First-principles data

Q: What does PBE0-D3(BJ)/SMD//B3LYP-D4 give for the cleavage of the Ti–O bond by H₃PO₄ in water for the Ti(OH)₃-OTi(OH)₃ cluster model of TiO₂ (1 further explicit water, etchant at 1 mol/L, an alternative to the lowest path found, a path on which the metal first binds the new group) (remark: this method missed its lab check; the metal has fewer neighbors than in many solids, so may react far more easily than its film; the metal may hold too few waters; ωB97M-V's barriers on metals are below measured ones; forms with a further bridge, which can be much lower, were left out)?
A: The free energy of activation ΔG_act (25 °C, max. rise from reactants or any prior minimum) is 45.4 kJ/mol.

Q: What does LC-ωPBE-D3(BJ)/SMD//B3LYP-D4 give for the reaction in which peracetic acid oxidizes the Si–Ge bond of the SiGe model cluster Si(OH)₂F–GeH₃ in water (stepwise oxidative pathway, 1 M etchant, 3 added explicit waters) (remark: this method missed its lab check; ωB97M-V's barriers for Ge and SiGe are far above those from measured etch rates)?
A: The free energy of activation ΔG_act (25 °C, max. rise from reactants or any prior minimum) is 85.8 kJ/mol and the log10 of the Eyring rate constant per bond (s⁻¹) at 25 °C and 1 M etchant is -2.2.